First-principles data

We ran r2SCAN-D4//ωB97X-D3(BJ) on the gas-phase dissociative ionization e⁻ + SnMe(OH)3 → SnMe(OH)2 + OH⁺ + 2 e⁻ (remark: not checked against measurements) and found that its 0 K thermochemical threshold energy is 16.73 eV.

We ran RPBE on a threefold-coordinated Si atom bonded to two O and one Si near the interface of SiO2 on Si0.75Ge0.25(110) strained to the in-plane lattice constant of Si (1.4 Å into the amorphous SiO2 from interface 1, total charge 0, reaction: Si• + H2O → Si-OH + H) (remark: one path at one site in one model; the released atom ends up bonded, not free; an end point may not be fully relaxed; not checked against measurements) and found that its EFS relative to neutral DB + H2O(g) is -0.18 eV.